Simulation summary

At the DFT-LDA level, WSe3 [P6/mmm] shows a density of states within about 0.4 eV of the Fermi level of 0.751 states/eV per atom. According to r2SCAN+D3(BJ), Ti3C2Ge [P63/mmc] (at 1.5 GPa) has a density of states within about 0.4 eV of the Fermi level of 0.296 states/eV per atom. According to PW91, intermetallic TiTaNbCo9 [#99] ((001) in-plane biaxial strain of -1%) has a density of states within about 0.4 eV of the Fermi level of 1.189 states/eV per atom, an energy relative to the unstrained cell of 2.993 meV/atom and a mean in-plane stress, positive in tension of -4.185 GPa. At the DFT-LDA level, sodium nickel dioxide [#63] (ferromagnetic) (remark: doubtful: the average over energy may be far from the value at the Fermi level itself, and can even change the other way) shows a density of states within about 0.4 eV of the Fermi level of 0.383 states/eV per atom. According to DFT (PBEsol), manganous oxide [#119] (remark: doubtful) has a density of states within about 0.4 eV of the Fermi level of 0.070 states/eV per atom. At the DFT-LDA level, Pt8GeSi3 [P2/m] (+0.5% biaxial strain in the (001) plane) shows a density of states within about 0.4 eV of the Fermi level of 0.267 states/eV per atom. At the DFT (PBEsol) level, NbSSe [#187] (remark: doubtful) shows a density of states within about 0.4 eV of the Fermi level of 0.693 states/eV per atom. At the DFT-LDA level, fcc cobalt metal (spin-paired calculation) shows a density of states within about 0.4 eV of the Fermi level of 2.079 states/eV per atom and an energy relative to the ferromagnetic start of 54.73 meV per Co atom. According to r2SCAN+SOC, Ca2MgPbGe2 (calcium magnesium lead germanide) [#115] (100% unlike-species pairs, P-4m2 ordering) has a density of states within about 0.4 eV of the Fermi level of 0.381 states/eV per atom. At the r2SCAN meta-GGA level, Co2SnSi (cobalt tin silicide) [#44] shows a density of states within about 0.4 eV of the Fermi level of 0.557 states/eV per atom. According to DFT (PBE), CGe7Pb2Si6 [#156] (P = 1.5 GPa) has a density of states within about 0.4 eV of the Fermi level of 0.199 states/eV per atom. At the RPBE level, intermetallic TiTa5Ru6 [#10] (P = 12 GPa) shows a density of states within about 0.4 eV of the Fermi level of 0.589 states/eV per atom.